DFT results

At the r2SCAN with a full core hole level, an O atom (of a hydroxyl; neighbours In at 2.16 Å (which has 6 O), In at 2.25 Å (6 O), Zn at 2.26 Å (5 O), Zn at 2.45 Å (5 O); H at 0.969 Å; 0.97 Å from the defect) at interstitial H (charge +1; as a hydroxyl; nearest metals In at 2.5 Å, Zn at 2.5 Å, Zn at 2.7 Å, Zn at 2.7 Å and In at 2.7 Å) in a-InGaZnO4 obtained at a quenching rate of 270 K ps⁻¹ (broadening of 1 eV, energy axis shifted so the ZnO peak matches experiment) (remark: such values missed their lab check; a learned potential made the glass) shows an O K-edge absorption onset at a cross section of 0.25 Mb of 533.28 eV, an O K-edge absorption centroid position in the 528–548 eV window of 539.49 eV, an O K-edge XAS peak position (1st of 2 peaks) of 535.1 eV and an E_peak (O K-edge XAS, 2nd of 2 peaks) of 541.2 eV.